Crystal & System & Theory & Remark & Result \\
\hline
dimerized Si(100) slab (2×1 reconstruction, one terminal H per dimer atom) & band of the C-H stretch of CH2 bonded to C and N (the lower in wavenumber of 2 such; 2 modes per cell) at the reacting site after the step Si-H* + Hf(NEtMe)4 → Si-Hf(NEtMe)3* + HNEtMe, 1.2 nm² cell & r2SCAN+rVV10 & the product may have lower forms & average length of the bonds undergoing the stretching vibration 1.102 Å; Cartesian harmonic force constant k coupling the two atoms along their bond 27.1 eV/Å² \\
OH-terminated α-cristobalite SiO$_{2}$(101) with 4.9 single Si-OH groups per nm² & band of the symmetric C-H stretch of CH3 bonded to N (2 modes per cell) at the reacting site after the step O-H* + SiMe2(NMe2)2 → O-SiMe2(NMe2)* + HNMe2, 1.6 nm² cell & PBEsol & the product may have lower forms & average length of the bonds undergoing the stretching vibration 1.108 Å \\